First-principles data

compound & space group & functional & resistivity of a square wire of width 8 nm at 300 K [μΩ·cm] \\
\hline
rhombohedral Ca$_2$Pd$_3$Be intermetallic & R$\bar{3}$m, #166 & PBEsol & 24.8 \\
hexagonal LiIr$_3$CuZn intermetallic & P$\bar{6}$, #174 & PBEsol & 23.2 \\